Simulation summary

Ga4PAsSb2 in Amm2, at 1 GPa; DFT-LDA; cell volume per atom: 24 Å3/atom
Rb₂PdBrCl₂I in #38; PET-OMat-S (machine-learned potential); cell volume per atom: 38 Å3/atom